HSE06 (partly with r²SCAN force constants) + T-matrix and Boltzmann transport predicts that Sc on Zn's site in ZnInGaO4 (space group R3m) (ordered model, charge +1, no free-carrier scattering, 1e20 defects/cm³) (remark: the same calculation in r2SCAN missed its lab check on dopants that give free carriers; the real, disordered material conducts heat much less well) has an average defect scattering rate of 0.5 THz phonons from mass contrast alone of 0.00047 ns⁻¹, an average defect scattering rate of 1 THz phonons from mass contrast alone of 0.0077 ns⁻¹, an average defect scattering rate of 1.5 THz phonons from mass contrast alone of 0.041 ns⁻¹, an average defect scattering rate of 2 THz phonons from mass contrast alone of 0.15 ns⁻¹, an average defect scattering rate of 3 THz phonons from mass contrast alone of 1.9 ns⁻¹ and an average defect scattering rate of 4 THz phonons from mass contrast alone of 7.4 ns⁻¹.

r²SCAN+rVV10//rev-vdW-DF2 predicts that the reaction CHC* → C2* + H* on Si-terminated HfSi(210) (axes b < c < a) (remark: the same calculation in rev-vdW-DF2 missed its lab check) has a forward activation barrier from the adsorbed reactant of 1.11 eV.

r2SCAN meta-GGA gives the nearest metal to an H on metal at an O vacancy holding one H (charge -1; with two electrons trapped on metals) in a-InGaZnO (In:Ga:Zn = 2:1:1) (remark: such values missed their lab check; a learned potential made the glass; most sites may ionize in a larger cell; some sites aren't minima in HSE06; some sites include a lasting rearrangement of the glass; most sites are probably less stable than at charge +1) a mean abs(C_Q) of ⁷¹Ga for 6 sites with Ga as that atom of 20.7 MHz, a smallest absolute ⁷¹Ga NQCC (C_Q) across 6 sites where that atom is Ga of 13.6 MHz, a ⁷¹Ga QCC magnitude (C_Q), max. of 6 sites where the metal is Ga of 27.8 MHz and a 1σ dispersion of the absolute quadrupole coupling constant C_Q of gallium-71 over 6 sites occupied by gallium of 5.8 MHz.

ωB97M-V//ωB97X-D3(BJ) gives the gas-phase electron-impact dissociative ionization C₂H₅F + e⁻ → CH₂FCH₂⁺ (rearranged) + H + 2e⁻ (parent molecule: fluoroethane) a thermodynamic threshold energy at 0 K of 11.94 eV.

r²SCAN with semicore states predicts that a Zn atom (bonded to 4 O at 1.91 to 2.28 Å) in amorphous indium-zinc oxide (1:2 In:Zn) (defect-free, quenched sample 1) (remark: such values missed their lab check; a learned potential made the glass) has a ⁶⁷Zn quadrupolar coupling constant C_Q of 53.6 MHz.

ωB97M-V//ωB97X-D3(BJ) gives the gas-phase ion-pair formation e⁻ + Ti(vinyl)Cl3 → TiCl3⁻ + C2H3⁺ + e⁻ (remark: not checked against measurements; unsure, as CCSD(T) disagrees) a thermodynamic threshold energy at 0 K of 8.67 eV.

rev-vdW-DF2 on r²SCAN+rVV10 geometries predicts that one CO molecule in amorphous SiBCN (hydrogen content 8 at.%, cell composition Si₂₈B₂₄N₅₄C₈H₁₀) (at one cell's lowest site, centred 3.14 Å from the nearest atom of the undisturbed glass, closest contact O to H 2.79 Å) (remark: not checked against measurements; the glass is a bond-switching model; for the intact gas, which may also react with the glass) has a solution energy (relative to the free gas, negative if bound) of -0.40 eV.

B2GP-PLYP-D3(BJ)//ωB97X-D3(BJ) gives the gas-phase dissociative ionization e⁻ + Ru(NH3) → Ru⁺ + NH3 + 2 e⁻ (remark: not checked against measurements; a ground state's spin is unsure; an atom's spin-orbit lowering may be too small) a thermodynamic threshold energy at 0 K of 7.55 eV.

LAK predicts that Ca2Ag7 (space group Cmcm) (r2SCAN structure, axes b < a < c) has a ballistic conductance per unit area across the (111) plane of 0.450 ×10¹⁵ S/m².

ωB97M-V//PBE0-D3(BJ) predicts that the gas-phase reaction InH2(SiH3) → InH + SiH4 (remark: not checked against measurements) has a single-step enthalpy barrier at 298 K of 144.9 kJ/mol, a one-step Gibbs energy of the transition state relative to the reactants at 298 K and 1 bar of 154 kJ/mol, a one-step Gibbs energy of the transition state relative to the reactants at 500 K and 1 bar of 160 kJ/mol and a one-step Gibbs energy of the transition state relative to the reactants at 700 K and 1 bar of 166 kJ/mol.

HSEsol predicts that Co on Si's site in diamond cubic Si (space group Fd-3m) (in its lowest form at each charge) has a minimum principal component of the elastic dipole tensor for q = 0 (positive = expansive) of -5.9 eV, an intermediate eigenvalue of the elastic dipole tensor in charge state 0 (positive for lattice expansion) of -5.9 eV and a highest principal component of the elastic dipole tensor, P_max (charge state 0, positive for expansion of the host) of 3.0 eV.

LAK + Boltzmann transport with a constant mean free path gives Mg2Hg (space group Pnma) (r2SCAN structure, axes b < a < c) (remark: not checked against measurements) a relative resistivity change in a transverse magnetic field (orbital effect, averaged over three axes, B times mean free path of 100 T nm) of 4.8 %, a relative resistivity change in a transverse magnetic field (orbital effect, averaged over three axes, B times mean free path of 1000 T nm) of 86 %, a longitudinal orbital MR (three-axis average, field × mean free path = 100 T nm) of 2.7 % and a longitudinal orbital MR (three-axis average, field × mean free path = 1000 T nm) of 38 %.